Calculated properties

Crystal, Space group, System, Functional, Remark, Result
α-quartz SiO2, -, "(F_i–F_O) defect complex, charge -1, spin 1/2, about C1 symmetry, nucleus: F with 1 Si at 1.74 Å, part of the defect, 2.19 Å from the atom with the most spin", r2SCAN on HSE06 geometries, this charge is never the stable one; in a test radical the isotropic part was over 25% off the all-electron value, isotropic ¹⁹F hyperfine coupling constant 552 MHz; b(¹⁹F) in A∥ = a + 2b 167 MHz
hexagonal GaN, -, "(V_Ga–F_N) defect complex, charge +2, spin 3/2, about Cs symmetry, nucleus: F with 3 Ga at 2.09 to 2.14 Å, part of the defect, 3.56 Å from the atom with the most spin", PBEsol on HSE06 geometries, a state with opposed spins is lower; the ground state is unsure; in a test radical the isotropic part was over 25% off the all-electron value, isotropic ¹⁹F hyperfine coupling constant -3.56 MHz; b(¹⁹F) in A∥ = a + 2b 2.16 MHz
rutile GeO2, P42/mnm, "F on O's site next to a vacancy of Ge, charge -2, spin 1/2, about Cs symmetry, nucleus: F with 2 Ge at 1.90 to 1.91 Å, part of the defect, 3.97 Å from the atom with the most spin", HSE, in a test radical the isotropic part was over 25% off the all-electron value, isotropic ¹⁹F hyperfine coupling constant -0.15 MHz; b(¹⁹F) in A∥ = a + 2b 1.05 MHz
bixbyite Y2O3, -, "F_O defect, charge 0, spin 1/2, about C1 symmetry, nucleus: F with 4 Y at 2.33 to 2.60 Å, part of the defect, 2.6 Å from the atom with the most spin", HSE, this charge is never the stable one; in a test radical the isotropic part was over 25% off the all-electron value, isotropic ¹⁹F hyperfine coupling constant 75.9 MHz; b(¹⁹F) in A∥ = a + 2b 5.12 MHz
monoclinic Ga2O3, -, "(F_O–C_O) defect complex, charge 0, spin 1/2, on the O site with 3 Ga at a mean 1.91 Å and the O site with 3 Ga at a mean 1.87 Å, about C1 symmetry, nucleus: F with 2 Ga at 1.89 to 2.14 Å, part of the defect, 2.99 Å from the atom with the most spin", DD-PBE0 on HSE06 geometries, this charge is never the stable one, isotropic ¹⁹F hyperfine coupling constant 12.9 MHz; b(¹⁹F) in A∥ = a + 2b 7.71 MHz; local spin population from Voronoi analysis 0.005 electrons
4H-SiC, -, "(F_C–B_C) defect complex, 4H polytype, charge +1, spin 1/2, on the quasi-cubic site of C and the quasi-cubic site of C, about C1 symmetry, nucleus: F with 2 Si at 1.84 to 1.86 Å, part of the defect, 2.54 Å from the atom with the most spin", r2SCAN on HSE06 geometries, this charge is never the stable one; in a test radical the isotropic part was over 25% off the all-electron value, isotropic ¹⁹F hyperfine coupling constant 1478 MHz; b(¹⁹F) in A∥ = a + 2b 60.4 MHz
c-In2O3, -, "(F_i–Ge_In) defect complex, charge +1, spin 1/2, on the In site with 6 O at a mean 2.18 Å, about C1 symmetry, nucleus: F with 2 In at 2.10 to 2.14 Å and 1 O at 2.34 Å, part of the defect, 2.34 Å from the atom with the most spin", PBEsol on HSE06 geometries, "a lower, rearranged state exists; in a test radical the isotropic part was over 25% off the all-electron value", isotropic ¹⁹F hyperfine coupling constant 32.4 MHz; b(¹⁹F) in A∥ = a + 2b 129 MHz
cubic diamond (C), -, "F_C defect, charge +2, spin 1/2, about C3v symmetry, nucleus: F with 1 C at 1.46 Å, part of the defect, 1.95 Å from the atom with the most spin", r2SCAN on HSE06 geometries, in a test radical the isotropic part was over 25% off the all-electron value, isotropic ¹⁹F hyperfine coupling constant 3034 MHz; b(¹⁹F) in A∥ = a + 2b -2.89 MHz
monoclinic HfO2, P21/c, "C on O's site next to F on O's site, charge +2, spin 1/2, on the O site with 3 Hf at a mean 2.08 Å and the O site with 3 Hf at a mean 2.08 Å, about C1 symmetry, nucleus: F with 3 Hf at 2.15 to 2.25 Å, part of the defect, 2.74 Å from the atom with the most spin", DD-PBE0 on HSE06 geometries, -, isotropic ¹⁹F hyperfine coupling constant 68.7 MHz; b(¹⁹F) in A∥ = a + 2b 17.0 MHz; local spin population from Voronoi analysis 0.014 electrons
rutile TiO2, -, "F_O defect, charge 0, spin 1/2, about Cs symmetry, nucleus: F with 3 Ti at 2.08 to 2.14 Å, part of the defect, 2.08 Å from the atom with the most spin", HSE, in a test radical the isotropic part was over 25% off the all-electron value, isotropic ¹⁹F hyperfine coupling constant -4.58 MHz; b(¹⁹F) in A∥ = a + 2b 15.1 MHz
theta-Al2O3, -, "F_O defect, charge 0, spin 1/2, on the O site with 3 Al at a mean 1.79 Å, about Cs symmetry, nucleus: F with 3 Al at 1.81 to 1.98 Å, part of the defect, 1.97 Å from the atom with the most spin", r2SCAN on HSE06 geometries, this charge is never the stable one; in a test radical the isotropic part was over 25% off the all-electron value, isotropic ¹⁹F hyperfine coupling constant 1720 MHz; b(¹⁹F) in A∥ = a + 2b 114 MHz
Si2N2O, Cmc21, "F on O's site next to a vacancy of Si, charge -2, spin 1/2, about C1 symmetry, nucleus: F with 1 Si at 1.58 Å, part of the defect, 3.0 Å from the atom with the most spin", DD-PBE0 on HSE06 geometries, -, isotropic ¹⁹F hyperfine coupling constant -5.84 MHz; b(¹⁹F) in A∥ = a + 2b 3.85 MHz; local spin population from Voronoi analysis 0.001 electrons